Calculated properties

DFT-PBEsol run on Ga₄BAs₅ [R3m, no. 160] finished: bulk modulus = 77 GPa
DFT-HSE06 run on niobium cobalt silicide NbCo₂Si₂ [I4/mmm, no. 139] finished: D(E) averaged from about 0.4 eV below to about 0.4 eV above EF = 0.323 states/eV per atom, highest zone-center phonon frequency of the computed cell = 559.5 cm-1
DFT-HSE06 run on zirconium tin oxide ZrSnO₄ [Cmmm, no. 65] finished: calculated minimum direct band gap = 3.894 eV
PBEsol+DMFT run on Co-Pt compound CoPt₅ [P6̄2m, no. 189] finished: calculated energy gap = 0.00 eV
PBEsol+D3(BJ) run on potassium barium arsenide KBaAs [F4̄3m, no. 216] finished: electron effective mass = 0.24 m0
DFT-r2SCAN run on tantalum aluminum boride TaAlB₄ [P6/mmm, no. 191] (remark: without LO-TO splitting) finished: highest optical phonon frequency at Γ = 973 cm-1
WC run on MgLaCuP2 [P3m1] finished: calculated energy gap = 0.49 eV
DD-r²SCANH run on K2AlTlTe4 [I-42m] finished: calculated minimum direct band gap = 1.739 eV
r²SCAN-L run on orthorhombic WP, (010) in-plane biaxial strain of -1% finished: D(E) averaged from about 0.2 eV below to about 0.2 eV above EF = 0.410 states/eV per atom, energy difference ΔE with respect to the unstrained lattice = 4.455 meV atom⁻¹, average in-plane stress (tensile positive) = -4.612 GPa
DFT-r2SCAN run on Ta-Nb-Mn compound TaNbMn [Imma, no. 74] finished: atomic volume = 16.2 A^3/atom
BEEF-vdW run on La₂OCl [R3̄m, no. 166] finished: formation energy = -2.26 eV/atom
B1WC run on AgH₄MoNO₄ [I4̄, no. 82] finished: calculated minimum direct band gap = 4.752 eV